First-principles data

Ba6BiSb2Br3 [C2/m, monoclinic] was studied in DFT (r2SCAN), where its formation energy equals -1.8 eV per atom.
Within r2SCAN+D3(BJ), Bi2Se2Te [R3m, rhombohedral] is found to have a ΔE relative to R-3m of -42.18 meV/atom.
Within DFT (r2SCAN), MgCu4P2 [P42/mnm, tetragonal] (under biaxial strain of -2.4% in the (001) plane, other dimensions fixed) (remark: without LO-TO splitting) is found to have a highest-frequency Γ mode without LO–TO splitting of 396 1/cm.
VCu2Pd [I4/mmm, tetragonal] was studied in SevenNet-0 (machine-learned potential), where its formation energy equals -0.1 eV per atom.
Within r2SCAN+D3(BJ)-ATM, ordered Si0.5Ge0.5O2 [Cm, monoclinic] is found to have a formation energy of -2.4 eV per atom.
Zr4AuAg [P4/mmm, tetragonal] was studied in MACE-MPA-0 (machine-learned potential), where its formation energy equals -0.3 eV per atom.
ordered BaAg4Zn0.5Hg0.5 [P-6m2, hexagonal] was studied in DFT (r2SCAN), where its B_0 equals 61 GPa.
PdCu5 [P-62m] (on the lattice of PdZn5) was studied in BEEF-vdW, where its theoretical band-gap energy equals 0.0 eV.
Within DFT (r2SCAN), ordered Sc0.5Al0.5N [C2/m, monoclinic] (+2% strain along [100], no Poisson relaxation) is found to have a strain energy per atom of 6.008 meV/atom and an axial stress under uniaxial loading (tensile positive) of 9.945 GPa.
Within HSE06+D3(BJ), 3R-WS2 [R3m] (at 0.5 GPa) is found to have a theoretical minimum direct band gap of 2.539 eV. Measurements on WS2 (3R, R3m) at ambient pressure find a smallest direct gap of 2.06 eV (77 K, A exciton transition energy, exciton binding not added).
Within HSE06+D3(BJ), Hf4VS6Se4 [P3m1, trigonal] (in the Hf4ZrS6Se4 lattice) is found to have a density of states within about 0.4 eV of the Fermi energy of 0.114 states/eV per atom, a spin polarization near E_F of 73.53 % and a largest on-site spin moment of 1.732 μB.
Hf2CB [I41/amd] was studied in SevenNet-l3i5 (machine-learned potential), where its Hill-averaged shear modulus G_H equals 133.9 GPa, its modulus of elasticity (Hill average) equals 332.9 GPa, its stiffness matrix element C11 equals 510.7 GPa, its stiffness matrix element C12 equals 84.17 GPa, its stiffness matrix element C13 equals 60.80 GPa and its stiffness matrix element C33 equals 506.6 GPa.